| Crystal | Space group | System | Functional | Remark | Result |
|---|---|---|---|---|---|
| PdSe2 | Pa-3 | Nb substituting for Pd, 1 in 8 | SG4 | doubtful | substitution energy -0.6 eV |
| PtAu3 | R-3m | (11-20) face, slab thickness = 7.1 Å | DFT-PBEsol | doubtful | density of states within about 0.2 eV of the Fermi level 0.508 states/eV per atom |
| TaMoN2 | P2 | - | r2SCAN+SOC | - | density of states within about 0.4 eV of the Fermi level 0.380 states/eV per atom |
| NiZnGa | Pmmm | Zn(i)×, supercell size: 36 atoms, reference: pure elements | DFT-HSE06 | doubtful: it includes the strain energy of another functional's geometry | formation energy 0.5 eV |
| SrSnS2 | Cm | - | PET-OMat-S (machine-learned potential) | - | formation energy -1.3 eV/atom |
| NiIn6Bi2 | P-62m | (10-10) surface, 13.8 Å film | N12 | - | density of states within about 0.2 eV of the Fermi level 0.459 states/eV per atom |
| Mo4S6TeSe | P1 | - | PET-OMat-S+D3(BJ) (machine-learned potential) | - | shear modulus (Hill average) 36.07 GPa; Young's modulus (Hill average) 88.76 GPa; highest zone-centre vibration of the computed cell 440.7 cm⁻¹; energy of mixing from Mo2S3Te and Mo2S3Se in the Cm structure -0.563 meV/atom; Poisson's ratio (Hill average) 0.230 |
| LiLa2FeO6 | R-3 | - | r2SCAN+rVV10 | not the ground state | largest spin moment on one atom 2.460 μB |
| TiWN | I4_1md | (110) face, slab thickness = 8.9 Å | DFT-HSE06 | doubtful: it includes the strain energy of another functional's geometry | surface energy 3.1 J/m2 |
| BaCa | R-3m | - | DFT-PBEsol | - | density of states within about 0.4 eV of the Fermi level 1.463 states/eV per atom |
| W6CoNi3Al6 | P-6 | - | DFT-HSE06 | doubtful: it includes the strain energy of another functional's geometry | formation energy 0.2 eV/atom |
| V7Ge | I4/mmm | (100) face, slab thickness = 10.5 Å | AM05 | - | work function 4.2 eV |